SiOCH, modeled as methylated amorphous SiO₂ with 2.8 Si-CH₃ and 1.4 OH per nm², reaction O-H* + Si2H6 → O-SiH2(SiH3)* + H2, surface cell area 1.45 nm², p = 10 Pa | transition-state theory on rev-vdW-DF2//r2SCAN+rVV10 (remark: not checked against measurements; one patch of a glass that a learned potential made; the slab may have a lower form) | lg(k_des/s⁻¹) for gaseous product desorption, T = 250 °C: 12.8